First-principles data

HSE06 run on rutile titanium dioxide in P4_2/mnm, N interstitial (remark: a lower state may be missing; a charge may not be stable; the host's gap is unsure; this method missed its lab check) finished: transition level above valence band (+3/-1) = 2.16 eV, transition level below conduction band (+3/-1) = 1.25 eV
HSE06 run on rutile tin dioxide, Cd substitutional on Sn, overall spin moment 3 μB when the defect charge is +1, 2 μB when it is 0, metastable arrangement when it is 0 finished: transition level above valence band (+1/0) = 0.54 eV, transition level below conduction band (+1/0) = 2.32 eV
r2SCAN+rVV10 with HSE06 band edges run on 2H-molybdenum diselenide, Bi substitutional on Se (remark: spin-orbit coupling matters here, and is left out; this method missed its lab check) finished: transition level above valence band (0/-1) = 0.31 eV, transition level below conduction band (0/-1) = 1.08 eV
HSE06 run on zinc blende boron phosphide in F-43m, Mn interstitial (remark: a lower state may be missing; less sure for a partly filled d or f shell; this method missed its lab check) finished: transition level above valence band (+1/0) = 1.00 eV, transition level below conduction band (+1/0) = 0.96 eV, transition level above valence band (0/-1) = 1.72 eV, transition level below conduction band (0/-1) = 0.24 eV